Computed values

Within PBEsol on HSE06 geometries, Au(Si) in beta-Si3N4 (charge -2, spin 1/2, about C1 symmetry, nucleus: Si with 4 N at 1.65 to 1.75 Å, 3.17 Å from the atom with the most spin) is found to have a net spin within the atom's Voronoi cell of 0.007 electrons.
An O vacancy (charge +2; 2.0 Å into the amorphous Al2O3 from the interface; nearest its centre are In at 2.5 Å, Al at 2.5 Å and O at 2.5 Å) in a stack of all-amorphous Al2O3-on-InGaZnO4 stack was studied in PBEsol on HSE06 geometries (remark: atoms' shifts narrowly missed their lab check; one small model of the interface; includes a wider rearrangement of the stack), where its initial-state O 1s core-level shift (CLS) in binding energy due to the defect for a single atom at 2.8 Å from its centre (higher in value of 2 inequivalent sites there) equals 0.65 eV, its change in initial-state O 1s binding energy caused by the defect at one atom 2.9 Å from its centre equals 0.44 eV, its change in initial-state Al 2p binding energy caused by the defect at one atom 3.0 Å from its centre equals 0.59 eV, its change in initial-state O 1s binding energy caused by the defect at one atom 3.0 Å from its centre equals 0.37 eV, its defect-induced initial-state O 1s binding-energy shift for one atom 3.1 Å from the defect center (3rd highest value among 3 site types at that distance) equals 0.26 eV and its initial-state O 1s core-level shift (CLS) in binding energy due to the defect for a single atom at 3.1 Å from its centre (2nd highest in value of 3 inequivalent sites there) equals 0.44 eV.
gaseous Ru(CH3C(CH2)CHC(CH2)CH2)(dmpd) (dmpd: 2,4-dimethylpentadienyl) was studied in ωB97X-D3(BJ), where its electric dipole moment equals 1.89 D.
the gas-phase dissociation Hacac → CH3C(CH)OH + CH3CO (parent molecule: acetylacetone (enol)) was studied in ωB97M-V//ωB97X-D3(BJ) (remark: not checked against measurements), where its 0 K bond dissociation energy equals 4.74 eV.
Within rev-vdW-DF2, Ti(OiPr)4 adsorbed on bare Co(0001) (coverage 0.68 per nm², intact) (remark: the same calculation in r2SCAN+rVV10 missed its lab check) is found to have an energy of adsorption, negative when adsorption is favorable of -1.91 eV.
Within binary-encounter-Bethe (BEB) theory on Hartree-Fock orbitals with an ωB97M-V threshold, gaseous Ni(NH2) (name: amidonickel) (remark: not checked against measurements; Hartree-Fock's electronic state may differ from DFT's) is found to have a total cross section for ionization by electron impact at 50 eV of 5.60 Å², a total cross section for ionization by electron impact at 70 eV of 5.89 Å², a total cross section for ionization by electron impact at 100 eV of 5.81 Å², a total cross section for ionization by electron impact at 200 eV of 4.93 Å², a total cross section for ionization by electron impact at 500 eV of 3.18 Å² and a total cross section for ionization by electron impact at 1000 eV of 2.04 Å².
the precursor complex for gas-phase formation of MoO(NH2NH)(OH)I2 by addition of MoO2I2 and N2H4 (2S+1 = 1) was studied in r2SCAN-D4//ωB97X-D3(BJ) (remark: not checked against measurements), where its enthalpy relative to the separated reactants at 298 K equals -78.5 kJ mol⁻¹.
Within rev-vdW-DF2, CH3C(CH2)CH3* → CH3C(CH)CH3* + H* on Mo(110) is found to have a transition-state C–H bond length for the bond being broken of 1.64 Å, a magnitude of the TS imaginary frequency with the slab atoms held fixed of 900 1/cm, a Q_ads^TS (Bader, net) of -0.87 e and a ZPE correction to Ea,fwd of -0.14 eV.
gaseous WI was studied in PBE0-D3(BJ), where its molecular dipole moment equals 3.27 D, its orbital energy of the HOMO equals -5.92 eV, its calculated energy difference between the LUMO and the HOMO equals 3.07 eV, its zero-point vibrational correction equals 1.2 kJ mol⁻¹, its standard molar entropy at 298 K equals 285 J/(mol K) and its harmonic wavenumber of the strongest infrared band equals 201 1/cm.
Within LAK on r2SCAN geometries, an In atom (neighbours O at 2.02, 2.09, 2.10, 2.19 and 2.29 Å; nearest metal In at 3.22 Å; 2.44 Å from the defect) at an O vacancy (charge +2; the missing O was bonded to 1 In and 2 Ga; nearest metals Ga at 2.1 Å, In at 2.4 Å, Ga at 2.6 Å, In at 3.3 Å and In at 3.3 Å) in amorphous In-Ga-O with In:Ga = 2:1 (remark: such values missed their lab check, which had only other elements; a learned potential made the glass) is found to have a ¹¹⁵In C_Q of -307 MHz and an asymmetry parameter η of the electric field gradient tensor of 0.50.
The reaction In (adatom) + Al (top layer) → In (top layer) + Al (adatom) (incorporation of an adatom) on clean (110) surface of AlAs (1.36 nm² supercell) was studied in r2SCAN+rVV10 (remark: not checked against measurements), where its energy of incorporation, negative when favorable equals 1.00 eV.
Au3In [Pmmn] (with lattice parameters ordered a < b) was studied in r²SCAN (remark: not checked against measurements), where its Sharvin conductance per unit area through the (001) plane equals 0.723 ×10¹⁵ S/m², its Sharvin conductance per unit area through the (100) plane equals 0.833 ×10¹⁵ S/m², its Sharvin conductance per unit area through the (010) plane equals 0.809 ×10¹⁵ S/m², its Sharvin conductance per unit area through the (110) plane equals 0.843 ×10¹⁵ S/m², its Sharvin conductance per unit area through the (101) plane equals 0.807 ×10¹⁵ S/m² and its Sharvin conductance per unit area through the (011) plane equals 0.772 ×10¹⁵ S/m².
Ru(CF3C(O)CC(CF3)O)(hfac)(CO)2 adsorbed on Ru(0001) (hfac: hexafluoroacetylacetonate) was studied in optB88-vdW//rev-vdW-DF2 (remark: the same calculation in rev-vdW-DF2 missed its lab check), where its formation energy with Ru(s), CH4(g), H2O(g), HF(g) and H2(g) as reference species equals 18.52 eV.
the aqueous conversion of [SiO(C2H3NO2)(OH)2]²⁻ (tetrahedral, singlet, ligand bound by 1 O on N) to [Si(C2H3NO2)(OH)4]²⁻ (trigonal bipyramidal, singlet, ligand bound by 1 O on N) (balanced by liquid water; ligand, in any protonation state: acetohydroxamate) was studied in ωB97M-V/SMD//B3LYP-D4 with no outer waters (remark: not checked against measurements), where its Gibbs energy change under standard-state conditions at 25 °C equals 8.8 kJ mol⁻¹.
Within HSE06-D3(BJ)//r2SCAN+rVV10, the reaction MoCl5 → MoCl4* + Cl* at a full inhibitor layer of hexafluoroacetylacetone (enol) (bound by Hhfac + OH* → C5HO2F6* + H2O; 2.7 per nm²) on a-Al2O3 with an OH site density of 7.2 sites/nm² (surface cell area 1.11 nm²) (remark: not checked against measurements; a product has no bond to the surface, and might desorb; a surface atom is drawn up, over an unknown barrier; one patch of a glass that a learned potential made; other bonds change too; the slab has a lower form) is found to have a ΔE, separated reactants → adsorbed products of -0.22 eV.
An O atom (bonded to 1 In and 3 Zn; 3.59 Å from the defect) at an O vacancy (charge 0; the missing O was bonded to 1 In and 3 Zn; nearest metals In at 1.7 Å, Zn at 1.8 Å, Zn at 1.9 Å, Zn at 2.3 Å and Zn at 3.4 Å) in amorphous In-Zn-O with In:Zn = 1:3 was studied in r²SCAN (remark: such values missed their lab check; a learned potential made the glass), where its nuclear quadrupole coupling constant C_Q of ¹⁷O equals 4.62 MHz and its asymmetry parameter η of the electric field gradient tensor equals 0.04.